ωB97M-V/SMD//B3LYP-D4 with no outer waters run on [NbOF(OH)4]²⁻ in aqueous solution, singlet with an octahedral ligand arrangement finished: Wiberg bond order from Nb to F = 0.34, Wiberg bond order from Nb to oxo = 1.65, lowest Wiberg bond order from Nb to hydroxide = 0.58, highest Wiberg bond order from Nb to hydroxide = 0.69